Crystal  Space group  Case  Functional  Remark  Result
La₂Pd₃InSn₄  P-4m2  neutral missing Sn atom (site 2 of 3), pure-element reservoirs, 30-atom supercell  r2SCAN  -  E_f 1.79 eV
RuAgCu2  P3m1  (11-20) surface, 8.0 Å film  LDA  doubtful  maximum atom-resolved spin moment 0.001 μ_B
Sc4SbTe4  C2/m  neutral Te vacancy (4-fold site), 27-atom cell  r2SCAN  -  near-Fermi-level density of states (DOS, window half-width ≈ 0.4 eV) 0.507 states/eV per atom
HfTaGaC  P-3m1  (10-10) surface, 13.7 Å film  HSE12s  -  WF 3.98 eV
LiMnF₄  P2₁/c  (001) slab, film thickness 13.1 Å  PBEsol  -  ionization energy 6.40 eV
Au₄Cu₂Li₃  C2/m  -  vdW-DF3-opt1  -  V/N 14.5 Å^3/atom
CoNiSi  Pnma  -  mTASK  -  near-Fermi-level density of states (DOS, window half-width ≈ 0.4 eV) 0.729 states/eV per atom
Ti₂CO  I4₁/amd  (110) slab, film thickness 7.5 Å  PBEsol  -  surface energy per unit area 2.92 J m⁻²
WSTe  P-6m2  neutral W vacancy (next to 6 S), 24-atom cell  LDA  doubtful  net spin magnetisation per cell 0.005 μ_B
RuNi₅  Pmmn  (010) slab, film thickness 7.5 Å  HISS  doubtful  WF 4.14 eV
Y₄FeGe₈  Pmm2  Ga-for-Ge substitution (site 1 of 8), 1 of 16 replaced  r²SCAN+rVV10  -  near-Fermi-level density of states (DOS, window half-width ≈ 0.4 eV) 0.421 states/eV per atom; spin polarisation of the electronic states near the Fermi level -20.25 %; net spin magnetisation per cell 4.559 μ_B; maximum atom-resolved spin moment 2.210 μ_B
ullmannite-type IrBiSe  -  (001) slab, film thickness 6.3 Å  HSE06  -  EA 4.14 eV
Nb₈Ru  I4/mmm  -  PBEsol  -  near-Fermi-level density of states (DOS, window half-width ≈ 0.2 eV) 0.875 states/eV per atom; arithmetic mean of the Voigt and Reuss shear moduli 58.63 GPa; polycrystalline Young's modulus (Hill) 160.3 GPa; C11 308.3 GPa; C12 141.3 GPa; C13 149.7 GPa
Mg₃Ru₂Ga₃  P-62m  neutral Ga antisite on the Mg site, pure-element reservoirs, 24-atom supercell  r2SCAN  -  E_f -0.01 eV
AgSnMnTe₃  -  thin (001)-oriented layer, ~9 Å thick, indexed on the ordered crystal's axes, outermost Te replaced by S  PBEsol  -  maximum atom-resolved spin moment 3.813 μ_B
BaSiSe₃  C2/m  As-for-Se substitution (3-fold site), with 4.17% arsenic  r2SCAN  -  a 11.56 Å; b 9.437 Å; c-axis lattice parameter 5.372 Å; average distance from the dopant site to its 2 nearest neighbors 2.366 Å; atomic volume change ΔΩ/Ω_0 0.177 %